With r2SCAN+rVV10, we obtain for HgBe2Te3 (I-4m2) a D_calc of 6.38 g cm⁻³ and a signed distance to the hull of all other phases (positive above) of 48 meV per atom.

Calculations on Al2Te3 (Cc) with HSE yield a calculated band gap of 2.16 eV. Experiment gives Al2Te3 (hexagonal, P63mc) a band gap of 2.3 eV.